DFT results

ωB97M-V/SMD//B3LYP-D4 run on aqueous cleavage of the Si-O bond of Si(CH2Cl)(OH)2-OSiH3 (a cluster model of a low-k film or a silane's monolayer) by H3PO4, associative pathway, 3 additional explicit waters, etchant concentration 1 mol/L (remark: this method missed its lab check; the change with temperature is unreliable) finished: maximum Gibbs energy rise from the reactants or any minimum to a later transition state at 80 °C = 94.9 kJ mol⁻¹, decadic logarithm of the Eyring–Polanyi rate per bond in s⁻¹ at 80 °C with etchant at 1 mol dm⁻³ = -1.2, maximum Gibbs energy rise from the reactants or any minimum to a later transition state at 160 °C = 113.8 kJ mol⁻¹, decadic logarithm of the Eyring–Polanyi rate per bond in s⁻¹ at 160 °C with etchant at 1 mol dm⁻³ = -0.8
ωB97X-D3(BJ) run on gaseous IrH2(hfac)(CO)2, hfac: hexafluoroacetylacetonate finished: permanent dipole moment = 1.79 D
r2SCAN+rVV10 run on (111)-oriented CoSi2 with a bare surface ending in the atomic planes Si, Co, Si, surface Si atom (bonded to 3 Co and Si, and to Si of the adsorbate; level with the adsorbate-free surface's top heavy atom) beside intact adsorbed SiCl2, adsorbate coverage of 0.91 per nm² finished: length of the shortest silicon–cobalt bond = 2.24 Å, longest Si–Co bond length = 2.38 Å, r(Si-Si) = 2.57 Å, bond length from surface Si to adsorbate Si = 2.39 Å
HSE06 run on bixbyite In2O3 (Ia-3, No. 206), O-site C neighboring an O vacancy defect, most stable configuration on the diffusion path (remark: depends on the cell's size; a rival form or path lies close; not checked against measurements) finished: relaxation volume of the defect with charge 0 = 8.9 Å^3
transition-state theory on rev-vdW-DF2//r2SCAN+rVV10 run on native copper oxide modeled as Cu2O(100) with 5.6 bridging OH nm⁻², Mo(C6H6)2 adsorbed, 1.43 nm² of surface per supercell (remark: not checked against measurements; a structure isn't fully relaxed) finished: Arrhenius E_a for molecular desorption at 250 °C = 0.61 eV, 150 °C rate constant for desorption as the intact molecule, as log10(k/s⁻¹) = 9.2, 250 °C rate constant for desorption as the intact molecule, as log10(k/s⁻¹) = 10.7, 350 °C rate constant for desorption as the intact molecule, as log10(k/s⁻¹) = 11.6, 450 °C rate constant for desorption as the intact molecule, as log10(k/s⁻¹) = 12.2
PBEsol run on interstitial B at the metastable form of the Σ5 (310)[001] symmetric tilt grain boundary in θ-CuAl2, one solute atom per 0.91 nm² (remark: not checked against measurements) finished: Rice-Wang strengthening energy per solute atom (positive = strengthening, negative = embrittling), solute left at its as-cleaved site = 0.27 eV
DLPNO-CCSD(T)/CBS//B3LYP-D4 plus ωB97M-V/SMD solvation run on the aqueous reaction Si(OH)2(OSiH3)(CH(CH3)2) + HF → SiF(OH)2(CH(CH3)2) + SiH3(OH), undissociated molecules at 1 mol/L in pure water, no explicit solvent (remark: checked against only a few measurements; the continuum hydrates HF too weakly) finished: Δ_rG(25 °C) = -30.0 kJ mol⁻¹
r2SCAN+rVV10 run on SiF4 adsorbed on Si(100)-(2×1), with one F on each dimer atom, coverage 0.85 per nm², intact finished: shortest nonbonded Si···F distance between adsorbate Si and surface F = 2.95 Å, largest change in Si-F bond length on adsorption = 0.019 Å
r2SCAN+rVV10 run on low-k organosilicate glass (SiCOH) with a 2:3 CH3:Si ratio (Si27C18O45H54 supercell), one H2O molecule, at the critical doorway of a single cell, a ring made of 7 Si and 7 O, centred 2.22 Å from the nearest atom in the unperturbed glass structure, closest approach (H–H) of 1.95 Å (remark: not checked against measurements; the glass is a bond-switching model; a lower path may be missing) finished: gas permeation barrier, taken as the maximum insertion energy along the easiest path through the glass with respect to the free gas = 0.03 eV, migration energy E_m (deepest site to the peak of the lowest-barrier path across the glass) = 0.53 eV, ΔE_ZPE for the barrier to permeation = 0.08 eV
scalar-relativistic r2SCAN run on isolated neutral S–Fe atom pair, lowest state found, repulsive part of V(R), classical collision of moving Fe with stationary S, lab-frame projectile energy (remark: not checked against measurements) finished: nuclear stopping cross section at 274 eV = 368 eV Å², nuclear stopping cross section at 823 eV = 676 eV Å², nuclear stopping cross section at 2742 eV = 1150 eV Å², nuclear stopping cross section at 8226 eV = 1600 eV Å²
r2SCAN on HSE06 geometries run on wurtzite AlN, N-site C, charge +2, spin 1/2, about Cs symmetry, nucleus: N with 4 Al at 1.84 to 1.91 Å, 3.16 Å from the atom with the most spin, mean of 2 alike (remark: this charge is never the stable one; the ground state is unsure; in a test radical the isotropic part was over 25% off the all-electron value) finished: isotropic hyperfine parameter A_iso of ¹⁴N = 6.89 MHz, nitrogen-14 anisotropic hyperfine parameter (A∥ − a)/2 = 2.50 MHz
HSE06 (partly with r2SCAN force constants) + T-matrix and Boltzmann transport run on wurtzite BeO (P63mc, No. 186), Be-site Zn, neutral defects, 1 × 10²⁰ cm⁻³, directionally averaged (remark: the same calculation in r2SCAN missed its lab check) finished: κ_L (300 K, defect mass perturbation only) = 200 W/(m K), κ_lat at 300 K with the defect modeled as a pure force-constant perturbation = 243 W/(m K)